At the r2SCAN+D3(BJ) level, CdCs2GeTe4 (I-42m, no. 121) shows an electron effective mass of 0.41 m_e.
At the PBEsol level, a (001)-oriented surface of CoFeNi (Pnma, no. 62) (3.7 Å film) shows a magnetization M of 1.89 μB/atom.
At the r2SCAN level, a neutral Sc-on-Zn antisite defect (12-fold site) in ScZn2 (P63/mmc, no. 194) (36-atom cell, Zn-rich) shows a defect formation energy of 2.09 eV.
At the r2SCAN level, a neutral Nb-site vacancy in Ba2GaNbO6 (P4/mmm, no. 123) (40-atom cell) shows an average nearest-neighbor outward relaxation at the defect site of 0.225 Å and a largest atomic shift in the host crystal of 0.441 Å.
According to r2SCAN, a (100)-oriented surface of CoLa3 (Pnma, no. 62) (6.9 Å film) has a mean density of states in a window of roughly ±0.2 eV centred on E_F of 1.007 states/eV per atom.
According to AM05, Ba2InTe4 (P21/m, no. 11) (remark: doubtful: it includes the strain energy of another functional's geometry) has a ΔH_f of -1.10 eV/atom.
According to DD-PBE0, Se on the Cd site in chalcopyrite As2CdSi (1 in 10) has a calculated maximum gap around the Fermi energy of 1.162 eV and a calculated HOMO-LUMO energy gap ΔE_HL of 1.162 eV. Experimentally, undoped As2CdSi (chalcopyrite, I-42d) has a band gap of 1.55 eV (at Γ).
At the SevenNet-l3i5 (machine-learned potential) level, Cs2Fe2I5Br (Cm) shows a volume of 48.7 A^3/atom.
At the LDA level, H substituting for O (site 1 of 8) in MgAl10O16 (R3m) (1 in 16) shows a calculated maximum gap around the Fermi energy of 3.026 eV and a calculated HOMO-LUMO energy gap ΔE_HL of 0.032 eV.
According to PBEsol, a (101)-oriented surface of Hf4NbZn5 (P4/mmm, no. 123) (9.8 Å film) has a workfunction of 4.06 eV.
At the r2SCAN level, Au3Ba2 (Cmcm, no. 63) shows a ΔH_f of -0.81 eV/atom.
According to rMS-RPBEl, Pt on the Pd site in Cl6Cs2PbPd (Fm-3m, no. 225) (1 in 4) has a mean density of states in a window of roughly ±0.4 eV centred on E_F of 0.363 states/eV per atom.
At the PBEsol level, Al2CN3O2Ti8 (Cm, no. 8) shows a ΔH_f of -1.69 eV/atom.
According to SCAN+rVV10, Cs on the Ba site in BaCu2O2 (I41/amd, no. 141) (1 in 6) has a calculated maximum gap around the Fermi energy of 1.714 eV and a calculated HOMO-LUMO energy gap ΔE_HL of 0.000 eV.
At the r2SCAN level, a neutral O-site vacancy (site 7 of 8) in CsH5O8P2 (P-1, no. 2) (32-atom cell, from the pure elements) shows a defect formation energy of 3.63 eV.
According to r2SCAN, In4GaP2As3 (P1) has a unit cell dimension a of 4.189 Å, a lattice parameter b of 5.926 Å and a lattice parameter c of 11.13 Å.